thermal ALD of Rh on Rh(211) from Rh(CH2CHCHCH2)Cp, then H2, doses: 10 Pa for 2 s then 100 Pa for 10 s, with 5 s purges
functional: a mean-field microkinetic model on RPBE//rev-vdW-DF2 (worse than guessing on published processes)
remark: this model missed its lab check; every site acts as a step edge in the model; the precursor already loosens a ligand as it lands; the model has no sink for the precursor's carbon, so any that stays limits growth; no growth of Rh; that may be false, as this functional puts deposition too far uphill; not yet steady; a gap in growth may be false, as a full layer can jam in the model
net Rh GPC at 100 °C: 0.019 atoms/nm²